First-principles data

LDA on PBEsol geometries predicts that randomly placed interstitial O atoms in orthorhombic TiSi₂ (Cmcm) (6.1 per 100 lattice sites, begun on the site that a later DFT search found) has an electronic density of states at the Fermi energy, N(EF) of 0.34 states/(eV atom).